Simulation summary

We ran DFT (r2SCAN) on Au₂MgY (Fm-3m) and found that its 450 nm reflectance is 39 %, its 550 nm reflectance is 59 %, its 633 nm reflectance is 76 % and its 650 nm reflectance is 78 %.

When Al₉HfLi₂ (P4/mmm) is calculated with DFT (r2SCAN), the 450 nm reflectance is 71 %, the 550 nm reflectance is 70 %, the 633 nm reflectance is 68 % and the 650 nm reflectance is 68 %.

When GaRu₂Sc₈ (Imm2) is calculated with DFT (r2SCAN), the 450 nm reflectance is 51 %, the 550 nm reflectance is 52 %, the 633 nm reflectance is 52 % and the 650 nm reflectance is 52 %.

When AgCe₂O₂S₂ (P-3m1) is calculated with DFT (r2SCAN), the 450 nm reflectance is 28 %, the 550 nm reflectance is 29 %, the 633 nm reflectance is 23 % and the 650 nm reflectance is 23 %.

When SnRhY₂ (P4/mmm) is calculated with DFT (r2SCAN), the 450 nm reflectance is 48 %, the 550 nm reflectance is 53 %, the 633 nm reflectance is 55 % and the 650 nm reflectance is 54 %.

We ran DFT (r2SCAN) on PtY₂ (Pnma) and found that its 450 nm reflectance is 40 %, its 550 nm reflectance is 52 %, its 633 nm reflectance is 53 % and its 650 nm reflectance is 52 %.

We ran DFT (r2SCAN) on Ni₂Sc₂Si₃ (Cmcm) and found that its 450 nm reflectance is 44 %, its 550 nm reflectance is 51 %, its 633 nm reflectance is 52 % and its 650 nm reflectance is 51 %.

When PdMg₂Ca (Cmcm) is calculated with DFT (r2SCAN), the 450 nm reflectance is 55 %, the 550 nm reflectance is 73 %, the 633 nm reflectance is 79 % and the 650 nm reflectance is 80 %.

When SnSmLi (P6₃mc) is calculated with DFT (r2SCAN), the 450 nm reflectance is 38 %, the 550 nm reflectance is 47 %, the 633 nm reflectance is 51 % and the 650 nm reflectance is 50 %.

When Zn₄Co₃ (I4/mmm) is calculated with DFT (r2SCAN), the 450 nm reflectance is 56 %, the 550 nm reflectance is 59 %, the 633 nm reflectance is 58 % and the 650 nm reflectance is 60 %.

When Ti₅SiSb₃ (P6₃/mcm) is calculated with DFT (r2SCAN), the 450 nm reflectance is 45 %, the 550 nm reflectance is 47 %, the 633 nm reflectance is 48 % and the 650 nm reflectance is 49 %.

When Zn₂Ag₃Mg₂ (C2/m) is calculated with DFT (r2SCAN), the 450 nm reflectance is 71 %, the 550 nm reflectance is 67 %, the 633 nm reflectance is 66 % and the 650 nm reflectance is 66 %.

We ran DFT (r2SCAN) on Ga₂Zn₂ZrSc (P-3m1) and found that its 450 nm reflectance is 43 %, its 550 nm reflectance is 48 %, its 633 nm reflectance is 50 % and its 650 nm reflectance is 50 %.

We ran DFT (r2SCAN) on ScMgPdIn (F-43m) and found that its 450 nm reflectance is 35 %, its 550 nm reflectance is 47 %, its 633 nm reflectance is 58 % and its 650 nm reflectance is 59 %.

When Zn₁₀YCa (Pmmm) is calculated with DFT (r2SCAN), the 450 nm reflectance is 60 %, the 550 nm reflectance is 57 %, the 633 nm reflectance is 57 % and the 650 nm reflectance is 56 %.

We ran DFT (r2SCAN) on SnNi₂As (Pmmn) and found that its 450 nm reflectance is 43 %, its 550 nm reflectance is 53 %, its 633 nm reflectance is 60 % and its 650 nm reflectance is 60 %.

When In₂Au₃Ag₆ (C2/m) is calculated with DFT (r2SCAN), the 450 nm reflectance is 66 %, the 550 nm reflectance is 75 %, the 633 nm reflectance is 84 % and the 650 nm reflectance is 85 %.

We ran DFT (r2SCAN) on Ga₆CrAm₂ (Fm-3m) and found that its 450 nm reflectance is 49 %, its 550 nm reflectance is 56 %, its 633 nm reflectance is 56 % and its 650 nm reflectance is 56 %.

When Ga₂Ni₉Ti (P4/mmm) is calculated with DFT (r2SCAN), the 450 nm reflectance is 61 %, the 550 nm reflectance is 64 %, the 633 nm reflectance is 70 % and the 650 nm reflectance is 71 %.

We ran DFT (r2SCAN) on Cr₇Ta₆ (R-3m) and found that its 450 nm reflectance is 63 %, its 550 nm reflectance is 63 %, its 633 nm reflectance is 62 % and its 650 nm reflectance is 62 %.

We ran DFT (r2SCAN) on LaPd4Au (F-43m) and found that its 450 nm reflectance is 54 %, its 550 nm reflectance is 55 %, its 633 nm reflectance is 51 % and its 650 nm reflectance is 51 %.

When MoWLa₂C₃ (Cm) is calculated with DFT (r2SCAN), the 450 nm reflectance is 40 %, the 550 nm reflectance is 44 %, the 633 nm reflectance is 49 % and the 650 nm reflectance is 51 %.

When Zn₇Au₄Y₃ (C2/m) is calculated with DFT (r2SCAN), the 450 nm reflectance is 56 %, the 550 nm reflectance is 60 %, the 633 nm reflectance is 66 % and the 650 nm reflectance is 67 %.

We ran DFT (r2SCAN) on Ni₄MnMg (F-43m) and found that its 450 nm reflectance is 55 %, its 550 nm reflectance is 59 %, its 633 nm reflectance is 64 % and its 650 nm reflectance is 65 %.

We ran DFT (r2SCAN) on PdPt9Zn2 (P4/mmm) and found that its 450 nm reflectance is 62 %, its 550 nm reflectance is 71 %, its 633 nm reflectance is 74 % and its 650 nm reflectance is 74 %.

We ran DFT (r2SCAN) on beta-uranium disilicide and found that its 450 nm reflectance is 49 %, its 550 nm reflectance is 54 %, its 633 nm reflectance is 57 % and its 650 nm reflectance is 58 %.

When MoWGe₄ (P4/mmm) is calculated with DFT (r2SCAN), the 450 nm reflectance is 59 %, the 550 nm reflectance is 56 %, the 633 nm reflectance is 57 % and the 650 nm reflectance is 58 %.

We ran DFT (r2SCAN) on Au₂Pd₅Te (I4/mmm) and found that its 450 nm reflectance is 56 %, its 550 nm reflectance is 62 %, its 633 nm reflectance is 63 % and its 650 nm reflectance is 63 %.

We ran DFT (r2SCAN) on Mg2Zr3TaN6 (C2/m) and found that its 450 nm reflectance is 14 %, its 550 nm reflectance is 40 %, its 633 nm reflectance is 61 % and its 650 nm reflectance is 63 %.

We ran DFT (r2SCAN) on Fe₂MnCrN (P4/mmm) and found that its 450 nm reflectance is 50 %, its 550 nm reflectance is 50 %, its 633 nm reflectance is 49 % and its 650 nm reflectance is 49 %.

When Ag₅Mg₄Sc (P4/mmm) is calculated with DFT (r2SCAN), the 450 nm reflectance is 69 %, the 550 nm reflectance is 63 %, the 633 nm reflectance is 65 % and the 650 nm reflectance is 67 %.

We ran DFT (r2SCAN) on SnPd₂Sr (Pnma) and found that its 450 nm reflectance is 50 %, its 550 nm reflectance is 52 %, its 633 nm reflectance is 51 % and its 650 nm reflectance is 50 %.